Computed values

cubic scandium sesquioxide, H_O, growth conditions giving the lowest defect formation energy by r²SCAN with HSE06 band edges → formation energy with Fermi level in mid gap -1.10 eV
La2 Li1 O6 Sb1 [P2_1/c], (011)-oriented surface, terminated by half a plane of Li over O, from the bulk band edges by r²SCAN → electron affinity 0.52 eV
2H-stannic sulfide, V_S by r²SCAN+rVV10 with HSE06 band edges (remark: further charges may be stable) → unpaired electrons (charge +2) 0.00, unpaired electrons (charge +1) 1, unpaired electrons (charge 0) 0.00
Ru2 Sn2 Zn3 [Pnma], (100)-oriented surface, terminated by RuZn over Zn by r²SCAN → outer atoms move out from slab middle (Ru) -0.21 Å, outer atoms move out from slab middle (Zn) -0.33 Å
monostrontium ruthenate (SrRuO3) [I4/mcm], Mn at infinite dilution by r²SCAN (remark: it replaces Ru; with a chemical potential of -1.12 eV for the replaced atom) → heat of solution from its element -3.89 eV
beta-carborundum, N_C by r²SCAN with HSE06 band edges (remark: further charges may be stable) → transition level below conduction band (+1/0) 0.04 eV [expt.: SiC (3C, F-43m): defect level below the conduction band = 53.6 meV (for N, donor, photoluminescence)]
B3 V1 [C2/m], (111)-oriented surface, terminated by B over B and V by r²SCAN → tensile surface stress averaged over directions 0.9 N/m
C14H10Li2O6 [P2_1/c], (001)-oriented surface, terminated by H over H, H and O by r²SCAN+rVV10 → surface energy 0.20 J/m²
CaAlO(BO3) [Ccc2], (130) surface, ending in O over Ca (out of CaB), B (out of CaB), O and 3 O by r²SCAN → outer atoms move out from slab middle (O) 0.05 Å
L21 Ni2MnSb, (110)-oriented surface, terminated by Ni2MnSb over Ni2MnSb by r²SCAN → work function 4.39 eV
Cu3 S1 Te3 V1 [R3m], (02-21)-oriented surface, terminated by V over TeS, from the bulk band edges by r²SCAN → ionization potential 4.20 eV
α-germanium(II) telluride, Al_Ge, growth conditions giving the lowest defect formation energy by r²SCAN+rVV10 with HSE06 band edges → formation energy with Fermi level in mid gap 1.06 eV
full-Heusler Co2FeAl, Mn at infinite dilution by r²SCAN (remark: it replaces Fe) → heat of solution at saturation -0.10 eV, change of volume 0.1 Å³ per solute atom, solute moment 3.1 μB
Ge1 K2 Se3 [P-1], N_Se, 2i position, fractional coordinates 0.28, 0.96, 0.47 by r²SCAN+rVV10 with HSE06 band edges → zero phonon line (electron capture at charge 0) 1.53 eV, relaxation energy (electron capture at charge 0) 0.65 eV, mean phonon energy (electron capture at charge 0) 35 meV, lower bound on the Huang Rhys factor (electron capture at charge 0) 18.4, classical barrier to nonradiative capture (electron capture at charge 0) 0.30 eV, emission peak if radiative (electron capture at charge 0) 0.88 eV
rock-salt magnesium monoxide, migration of the F_O–V_O pair, q = +3 by r²SCAN (remark: The guest and the vacancy have formal charges of one sign, so they may repel, and be kept together only by the definition) → migration barrier (in all three dimensions) 1.60 eV, top of the highest hop in which the guest moves 1.34 eV
aluminum(III) oxide (Al2O3) [Pbcn], Ti_Al by r²SCAN with HSE06 band edges → unpaired electrons (charge +1) 0.00, unpaired electrons (charge 0) 1, unpaired electrons (charge -1) 2
B2 TiRe, Mn at infinite dilution by r²SCAN (remark: it replaces Re) → heat of solution at saturation -0.20 eV, change of volume 1.0 Å³ per solute atom, solute moment 3.3 μB
sinoite (disilicon dinitride oxide), (N_O–F_O) defect complex by HSE06 → binding energy (positive if they attract) (F_O(+1) + N_O(0) → F_O–N_O(+1)) 0.02 eV, binding energy (positive if they attract) (F_O(+1) + N_O(-1) → F_O–N_O(0)) 0.69 eV
CaV0.5Fe0.5O3 [Pnma], random alloy by r²SCAN+U → mixing energy -86.6 meV/atom, interaction parameter -1.733 eV per shared site, net spin moment 0.00 μB/atom, density 4.20 g/cm³, volume above Vegard's law 4.0 %
Cu2 Ga1 In1 O4 [P-3m1], V_In by r²SCAN with HSE06 band edges (remark: further charges may be stable) → unpaired electrons (charge -2) 1, unpaired electrons (charge -3) 0.00
tricalcium borate (Ca3(BO3)2) [R-3c], V_Ca by r²SCAN with HSE06 band edges (remark: further charges may be stable) → zero phonon line (electron capture at charge -1) 4.82 eV, relaxation energy (electron capture at charge -1) 1.39 eV, mean phonon energy (electron capture at charge -1) 80 meV, lower bound on the Huang Rhys factor (electron capture at charge -1) 17.4, classical barrier to nonradiative capture (electron capture at charge -1) 2.11 eV, emission peak if radiative (electron capture at charge -1) 3.43 eV
Nb2S9 [P-1], interstitial H, in the growth that favours it most by r²SCAN+rVV10 with HSE06 band edges → formation energy with Fermi level at valence band top (charge +1) 0.35 eV, formation energy with Fermi level at valence band top (charge 0) 0.66 eV, formation energy with Fermi level at valence band top (charge -1) 1.36 eV
Ni0.75Fe2.25P [I-4], random alloy by r²SCAN → mixing energy 12.9 meV/atom, interaction parameter 0.092 eV per shared site, net spin moment 1.37 μB/atom, density 7.39 g/cm³, volume above Vegard's law 0.7 %
Ge3 S2 Se1 [P2_1/m], (100)-oriented surface, terminated by Ge over Se and GeS, from the bulk band edges by r²SCAN+rVV10 → ionization potential 4.50 eV